Calculated properties

β-MoGe2, (110)-oriented surface, 4.7 Å film by DFT (PBE) → average nearest-neighbor distance ⟨dNN⟩ 2.616 Å, slab thickness between the outermost nuclei 2.650 Å, minimum interatomic distance 2.616 Å
hafnium zirconium silicide (HfZrSi2) in Pmc21, (010)-oriented surface, 10.6 Å film by DFT (PBE) → average nearest-neighbor distance ⟨dNN⟩ 2.573 Å, slab thickness between the outermost nuclei 9.509 Å, minimum interatomic distance 2.423 Å
Cs2PtC2 in P-3m1, (11-20) surface, 8.4 Å film by DFT (PBEsol) → average nearest-neighbor distance ⟨dNN⟩ 2.136 Å, slab thickness between the outermost nuclei 5.615 Å, minimum interatomic distance 1.275 Å
zinc-blende CdO, (110)-oriented surface, 10.8 Å film by r2SCAN meta-GGA → average nearest-neighbor distance ⟨dNN⟩ 2.159 Å, slab thickness between the outermost nuclei 9.036 Å, minimum interatomic distance 2.089 Å
Na2Mg2SbAs in Pmma, (110)-oriented surface, 6.7 Å film by DFT (PBEsol) → average nearest-neighbor distance ⟨dNN⟩ 2.776 Å, slab thickness between the outermost nuclei 5.412 Å, minimum interatomic distance 2.528 Å
InGaP2 in P3m1, (11-20) surface, 4.0 Å film by DFT (PBEsol) → average nearest-neighbor distance ⟨dNN⟩ 2.340 Å, slab thickness between the outermost nuclei 2.628 Å, minimum interatomic distance 2.290 Å
InAuNiSn intermetallic in P3m1, (11-20)-oriented surface, 6.3 Å film by DFT (PBE) → average nearest-neighbor distance ⟨dNN⟩ 2.616 Å, slab thickness between the outermost nuclei 4.215 Å, minimum interatomic distance 2.575 Å
chalcopyrite MgSiAs2 in I-42d, (110) surface, 8.4 Å film by r2SCAN meta-GGA → average nearest-neighbor distance ⟨dNN⟩ 2.380 Å, slab thickness between the outermost nuclei 7.143 Å, minimum interatomic distance 2.227 Å
iridium palladium nickel germanide (IrPd2NiGe2) in P-4m2, (001)-oriented surface, 6.4 Å film by DFT (PBE) → average nearest-neighbor distance ⟨dNN⟩ 2.570 Å, slab thickness between the outermost nuclei 4.313 Å, minimum interatomic distance 2.517 Å
wurtzite MgTe in P63mc, (10-10)-oriented surface, 16.0 Å film by DFT (PBE) → average nearest-neighbor distance ⟨dNN⟩ 2.775 Å, slab thickness between the outermost nuclei 13.78 Å, minimum interatomic distance 2.684 Å
BiSbSTe2 in R3m, sheet, 1 layer by PBE+D3(BJ) → average nearest-neighbor distance ⟨dNN⟩ 2.921 Å, out-of-plane distance between the outermost atoms 7.228 Å, unit-cell edge length a 4.176 Å
TaW2Mo2 intermetallic in I4/mmm, (110)-oriented surface, 9.0 Å film by DFT (PBE) → average nearest-neighbor distance ⟨dNN⟩ 2.673 Å, slab thickness between the outermost nuclei 6.793 Å, minimum interatomic distance 2.649 Å
FeCoPt intermetallic in Imm2, (100)-oriented surface, 3.9 Å film by DFT (PBEsol) → average nearest-neighbor distance ⟨dNN⟩ 2.404 Å, slab thickness between the outermost nuclei 2.650 Å, minimum interatomic distance 2.244 Å
RuIrCo3 in I4mm, (110) surface, 7.4 Å film by DFT (PBEsol) → average nearest-neighbor distance ⟨dNN⟩ 2.391 Å, slab thickness between the outermost nuclei 5.556 Å, minimum interatomic distance 2.317 Å
InAlCTe in R3m, (11-20)-oriented surface, 7.2 Å film by DFT (PBEsol) → average nearest-neighbor distance ⟨dNN⟩ 2.202 Å, slab thickness between the outermost nuclei 6.839 Å, minimum interatomic distance 1.907 Å
cotunnite SrF2, (010)-oriented surface, 7.5 Å film by DFT (PBEsol) → average nearest-neighbor distance ⟨dNN⟩ 2.385 Å, slab thickness between the outermost nuclei 6.289 Å, minimum interatomic distance 2.351 Å
Hg5Se2Te3 in C2, (100)-oriented surface, 20.5 Å film by DFT (PBE) → average nearest-neighbor distance ⟨dNN⟩ 2.692 Å, slab thickness between the outermost nuclei 20.04 Å, minimum interatomic distance 2.458 Å
HfTiGe2Si2 in C2, (100)-oriented surface, 8.7 Å film by DFT (PBEsol) → average nearest-neighbor distance ⟨dNN⟩ 2.567 Å, slab thickness between the outermost nuclei 6.714 Å, minimum interatomic distance 2.426 Å
Re2Cr in P-3m1, (0001) surface, 13.1 Å film by DFT (PBE) (remark: doubtful) → average nearest-neighbor distance ⟨dNN⟩ 2.599 Å, slab thickness between the outermost nuclei 10.66 Å, minimum interatomic distance 2.577 Å
costibite (CoSbS), (100)-oriented surface, 9.1 Å film by DFT (PBE) → average nearest-neighbor distance ⟨dNN⟩ 2.266 Å, slab thickness between the outermost nuclei 7.354 Å, minimum interatomic distance 2.100 Å
MoIr3 intermetallic in Pm-3m, (111)-oriented surface, 8.9 Å film by DFT (PBEsol) → average nearest-neighbor distance ⟨dNN⟩ 2.614 Å, slab thickness between the outermost nuclei 6.564 Å, minimum interatomic distance 2.559 Å
wurtzite AlP in P63mc, (10-10)-oriented surface, 10.1 Å film by DFT (PBE) → average nearest-neighbor distance ⟨dNN⟩ 2.335 Å, slab thickness between the outermost nuclei 8.260 Å, minimum interatomic distance 2.264 Å
gold copper germanide (AuCuGe2) in P-3m1, (10-10)-oriented surface, 6.9 Å film by DFT (PBE) → average nearest-neighbor distance ⟨dNN⟩ 2.496 Å, slab thickness between the outermost nuclei 5.007 Å, minimum interatomic distance 2.420 Å
MnP-type CoAs, (001)-oriented surface, 11.7 Å film by DFT (PBE) → average nearest-neighbor distance ⟨dNN⟩ 2.321 Å, slab thickness between the outermost nuclei 10.75 Å, minimum interatomic distance 2.288 Å
hexagonal MoP, (11-20)-oriented surface, 6.4 Å film by DFT (PBEsol) → average nearest-neighbor distance ⟨dNN⟩ 2.393 Å, slab thickness between the outermost nuclei 5.054 Å, minimum interatomic distance 2.360 Å
tungsten molybdenum selenide (WMoSe4) in C2/m, isolated sheet, 1 layer by r2SCAN+D3(BJ) → average nearest-neighbor distance ⟨dNN⟩ 2.528 Å, out-of-plane distance between the outermost atoms 3.326 Å, unit-cell edge length a 3.304 Å, unit cell dimension b 5.725 Å
PtCoO2 in R-3m, (11-20) surface, 4.2 Å film by DFT (PBEsol) → average nearest-neighbor distance ⟨dNN⟩ 1.864 Å, slab thickness between the outermost nuclei 2.779 Å, minimum interatomic distance 1.826 Å
scandium aluminum nitride (Sc4AlN5) in C2/m, (100)-oriented surface, 13.5 Å film by DFT (PBEsol) → average nearest-neighbor distance ⟨dNN⟩ 2.083 Å, slab thickness between the outermost nuclei 12.20 Å, minimum interatomic distance 1.876 Å
CoNiCu intermetallic in Imm2, (010)-oriented surface, 3.5 Å film by DFT (PBEsol) → average nearest-neighbor distance ⟨dNN⟩ 2.383 Å, slab thickness between the outermost nuclei 2.052 Å, minimum interatomic distance 2.350 Å
MoFePtNi intermetallic in P4mm, (110)-oriented surface, 5.7 Å film by DFT (PBE) → average nearest-neighbor distance ⟨dNN⟩ 2.535 Å, slab thickness between the outermost nuclei 3.887 Å, minimum interatomic distance 2.427 Å
aluminum nitride (AlN), (10-10)-oriented surface, 8.1 Å film by DFT (PBE) → average nearest-neighbor distance ⟨dNN⟩ 1.832 Å, slab thickness between the outermost nuclei 6.230 Å, minimum interatomic distance 1.775 Å
NbSeTe in P63mc, sheet, 2 layers by PBE+D3(BJ) → average nearest-neighbor distance ⟨dNN⟩ 2.658 Å, out-of-plane distance between the outermost atoms 10.10 Å, average interlayer distance d 6.580 Å